Calculated properties

At the r2SCAN+rVV10 level, the band of the antisymmetric N-H stretch of NH2 bonded to Si (the lower in wavenumber of 2 such; one mode per cell) at the reacting site before the step N-H* + SiMe3(NMe2) → N-SiMe3* + HNMe2 on amorphous Si3N4 with 4.3 NH2 and 4.3 NH per nm² (1.2 nm² cell) (remark: such values missed their lab check in r2SCAN+rVV10; one small patch, and a learned potential made the glass) shows a harmonic vibrational wavenumber ν̃ of 3558 cm-1, an anharmonic wavenumber estimated from a Morse potential of 3401 cm-1 and an ω<sub>harm</sub> (D in place of H) of 2619 cm-1.